Al3N2As [P3m1, trigonal]
functional: PBEsol
ρ × λ parallel to the c axis: 24.09 10⁻¹⁶ Ω m²

TaNbMoC2 [R3m], on the lattice of TaVMoC2
functional: r2SCAN
ρ × λ parallel to the c axis: 7.222 10⁻¹⁶ Ω m²

A7 antimony
functional: PBEsol
remark: doubtful
ρ × λ parallel to the c axis: 88.23 10⁻¹⁶ Ω m²

CoNiSi4 (cobalt nickel silicide) [P4/mmm, tetragonal]
functional: PBEsol
ρ × λ parallel to the c axis: 16.30 10⁻¹⁶ Ω m²

Zr2NbCN2 [P-3m1], on the lattice of Zr2VCN2
functional: r2SCAN
ρ × λ parallel to the c axis: 11.66 10⁻¹⁶ Ω m²

OsO2 (osmium dioxide) [P42/mnm, tetragonal], at 15 GPa
functional: PBEsol
ρ × λ parallel to the c axis: 15.66 10⁻¹⁶ Ω m²

Hf2Si (dihafnium silicide) [I4/mcm, tetragonal]
functional: PBEsol
ρ × λ parallel to the c axis: 11.01 10⁻¹⁶ Ω m²

AlB2-type zirconium diboride
functional: r2SCAN
ρ × λ parallel to the c axis: 23.99 10⁻¹⁶ Ω m²

epsilon-hafnium dihydride [I4/mmm, tetragonal]
functional: r2SCAN
ρ × λ parallel to the c axis: 18.40 10⁻¹⁶ Ω m²

CsCl-type PdCu, +1.2% biaxial strain in the (001) plane
functional: PBEsol
ρ × λ parallel to the c axis: 8.786 10⁻¹⁶ Ω m²
strain energy: 1.201 meV atom⁻¹
average in-plane normal stress (+ tensile, − compressive): 1.189 GPa

TaN [P-62m], at 6 GPa
functional: r2SCAN
ρ × λ parallel to the c axis: 38.92 10⁻¹⁶ Ω m²

ZrTiN2 (zirconium titanium nitride) [P4/mmm, tetragonal], 1 + 1 superlattice
functional: r2SCAN
ρ × λ parallel to the c axis: 6.352 10⁻¹⁶ Ω m²

Ta2Si (ditantalum silicide) [I4/mcm, tetragonal]
functional: PBEsol
ρ × λ parallel to the c axis: 15.65 10⁻¹⁶ Ω m²

hcp rhenium [P63/mmc, hexagonal], at 2.5 GPa
functional: optB88-vdW
ρ × λ parallel to the c axis: 4.507 10⁻¹⁶ Ω m²

LaGeSi [P63/mmc, hexagonal]
functional: PBEsol
ρ × λ parallel to the c axis: 12.42 10⁻¹⁶ Ω m²

intermetallic Ga3Ni2 [P-3m1, trigonal]
functional: PBEsol
ρ × λ parallel to the c axis: 17.48 10⁻¹⁶ Ω m²